Computed values

Nb2Ag [I4/mmm]; PET-OMAD-S (machine-learned potential) (remark: without LO-TO splitting); highest optical phonon frequency at Γ 208 cm⁻¹
In2ZrF6 (indium zirconium fluoride) [No. 164], -3.6% equibiaxial strain in (0001); optB88-vdW (remark: without LO-TO splitting); highest optical phonon frequency at Γ 558 cm⁻¹